Calculated properties

GePtTi in P-6m2 | HSEsol | density of states within about 0.4 eV of the Fermi level: 0.295 states/eV per atom
Cu5Ge in R32, +2.4% biaxial strain in the (0001) plane | PBEsol | density of states within about 0.2 eV of the Fermi level: 0.308 states/eV per atom | energy relative to the unstrained cell: 11.03 meV/atom | mean in-plane stress, positive in tension: 5.747 GPa